Simulation summary

trigonal zirconium tin telluride (ZrSnTe4) in P3m1, no. 156, (0001) in-plane biaxial strain of +1.6% / revTPSS / density of states within about 0.2 eV of the Fermi level 0.367 states/eV per atom
Pt / WC / density of states within about 0.2 eV of the Fermi level 1.803 states/eV per atom / mean Fermi velocity 4.335 10⁵ m/s
ZrSb2 in Fddd, -1.5% biaxial strain in the (100) plane / PBE / density of states within about 0.2 eV of the Fermi level 0.641 states/eV per atom / mean in-plane stress, positive in tension -2.632 GPa
L12 NiAu3, ε_[110] = +3%, uniaxial / RPBE (remark: doubtful) / density of states within about 0.2 eV of the Fermi level 0.606 states/eV per atom / mean Fermi velocity 5.100 10⁵ m/s
awaruite (Ni3Fe) / optB88-vdW / density of states within about 0.2 eV of the Fermi level 0.761 states/eV per atom / mean Fermi velocity 2.892 10⁵ m/s / spin polarisation near the Fermi level -59.94 % / largest spin moment on one atom 2.917 μB [lab value: ordered moment = 2.97 μB (Cu3Au type (L1_2), for Fe, 298 K, neutron diffraction and magnetization)]
hexagonal zirconium titanium indium nitride (ZrTiInN) in P-6m2, no. 187 / PBE / density of states within about 0.2 eV of the Fermi level 0.515 states/eV per atom
rhombohedral vanadium antimonide (V3Sb2) in R-3m, no. 166, (0001) in-plane biaxial strain of +2% / PBE / density of states within about 0.2 eV of the Fermi level 0.946 states/eV per atom / energy relative to the unstrained cell 10.73 meV/atom / mean in-plane stress, positive in tension 4.581 GPa
TaNbC2 in R-3m / PBE / density of states within about 0.2 eV of the Fermi level 0.341 states/eV per atom / mean Fermi velocity 7.362 10⁵ m/s / energy relative to the P-3m1 structure -3.02 meV/atom
trigonal NbSn2S3Se3 in P3m1, no. 156 / PBE+D3(BJ) / density of states within about 0.2 eV of the Fermi level 0.256 states/eV per atom
tetragonal rubidium copper telluride (RbCu4Te3) in P4/mmm, no. 123 / r2SCAN / density of states within about 0.2 eV of the Fermi level 0.324 states/eV per atom
Eu2TiO4 in I4/mmm / PBE (remark: doubtful) / density of states within about 0.2 eV of the Fermi level 0.566 states/eV per atom / spin polarisation near the Fermi level 82.82 %
monoclinic intermetallic Ti2CoCu in Pm, no. 6 / TPSS / density of states within about 0.2 eV of the Fermi level 0.931 states/eV per atom / mean Fermi velocity 2.347 10⁵ m/s
tetragonal intermetallic NiAg2Cu4 in I4mm, no. 107, (001) in-plane biaxial strain of -1.5% / vdW-DF-C09 / density of states within about 0.2 eV of the Fermi level 0.347 states/eV per atom
orthorhombic intermetallic TaW2Mo2 in Fmm2, no. 42 / PBE / density of states within about 0.2 eV of the Fermi level 0.463 states/eV per atom
hexagonal Cu2TeSe in P-6m2, no. 187 / revPBE / density of states within about 0.2 eV of the Fermi level 0.620 states/eV per atom
cubic intermetallic AgCu2Sn in Fm-3m, no. 225, (111) in-plane biaxial strain of +3% / PBE+D3(BJ) / density of states within about 0.2 eV of the Fermi level 0.242 states/eV per atom / mean Fermi velocity 10.83 10⁵ m/s